DFT results

Crystal  System  Theory  Remark  O 1s binding energy shift in the initial-state approximation, relative to the O mean in the pristine film [eV]  Change in the atom's initial-state O 1s binding energy on introducing the defect [eV]
amorphous indium-zinc oxide (2:1 In:Zn)  O atom (bonded to 2 In and 2 Zn; 3.26 Å from the defect) at an O vacancy holding one H (charge -1; as H on metal; the missing O was bonded to 3 In and 1 Zn; nearest metals In at 1.8 Å, In at 2.0 Å, Zn at 2.1 Å, In at 3.2 Å and In at 3.4 Å)  DFT (r2SCAN)  not checked against measurements; a learned potential made the glass; it may ionize in a larger cell; metals trap two of the electrons, and in HSE06 such forms are almost never as stable as charge +1; includes a lasting rearrangement of the glass; without the cell's charged background, about 0.2 eV higher per unit of positive charge; with the core hole its sign may differ  0.16  0.09